Simulation summary

r²SCAN run on Ru-Fe-Al compound Ru2FeAl (space group #225), -0.8% (110) biaxial strain (remark: not the ground state) finished: magnetization M = 0.80 μB per atom
HSE06 run on BaVO3 (space group Pm-3m) finished: magnetization M = 0.20 μB per atom
PBEsol run on Cr-Co compound CrCo3 (space group #59) (remark: doubtful) finished: magnetization M = 0.30 μB per atom
vdW-DF-C09 run on CrFCl2 (space group #71) finished: magnetization M = 0.75 μB per atom
N12 run on VIrSe4 (vanadium iridium selenide) (space group #12) finished: magnetization M = 0.14 μB per atom
PBEsol run on Ti-Au compound TiAu2 (space group #139), -1.5% (110) biaxial strain finished: magnetization M = 0.09 μB per atom
PBEsol run on UNiP2 (uranium nickel phosphide) (space group #129), +1% (001) biaxial strain finished: magnetization M = 0.26 μB per atom
PBEsol run on La2MnCo3P4 (lanthanum manganese cobalt phosphide) (space group #115), in the La2MnIr3P4 lattice finished: magnetization M = 0.29 μB per atom
r²SCAN run on KRhF6 (space group R-3) finished: magnetization M = 0.25 μB per atom
HISS run on Co2NiPtAl4 (space group Pmm2) finished: magnetization M = 0.29 μB per atom
SOGGA run on Ir-Ni-Cu-Pd compound IrNi5CuPd (space group #71) (remark: doubtful) finished: magnetization M = 0.27 μB per atom
PBEsol+SOC run on Ta-Mn-Rh-Pt compound TaMnRhPt (space group #47), ↑↑↓ spin order finished: magnetization M = 0.20 μB per atom
PBEsol run on Zr-Ti-Mn-V compound Zr4Ti3Mn5V4 (space group #107) finished: magnetization M = 0.01 μB per atom
PBEsol run on TaTiMn4B2 (tantalum titanium manganese boride) (space group #38) finished: magnetization M = 0.12 μB per atom
MVS run on MgMnSi (magnesium manganese silicide) (space group #129) finished: magnetization M = 0.94 μB per atom
LAK run on BiVO3 (bismuth vanadium oxide) (space group #161) finished: magnetization M = 0.40 μB per atom
HSE06 run on β-NiMn, -1% uniaxial deformation along [001] finished: magnetization M = 2.50 μB per atom
AM05 run on Mn-Pd-Pt compound MnPd2Pt9 (space group #123) (remark: doubtful) finished: magnetization M = 0.35 μB per atom
r²SCAN run on Mn-Pd-Bi compound MnPd5Bi (space group #123), ↑↑↓ spin order finished: magnetization M = 0.22 μB per atom
PBEsol run on CaCu5-type YCo5 finished: magnetization M = 1.14 μB per atom [observed: saturation moment per atom 1.37 μB (CaCu5 type, 1.4 K)]
HSE06 run on LaCrO3 (lanthanum chromium oxide) (space group #167), +3% (10-10) biaxial strain finished: magnetization M = 0.00 μB per atom
mBEEF run on Rb3MnO4 (rubidium manganese oxide) (space group #121), at 1 GPa finished: magnetization M = 0.25 μB per atom
PBEsol run on AgFe2GaTe4 (silver iron gallium telluride) (space group #39) (remark: not the ground state) finished: magnetization M = 0.82 μB per atom
vdW-DF-C09 run on LiMnC2O6 (space group #148) finished: magnetization M = 0.40 μB per atom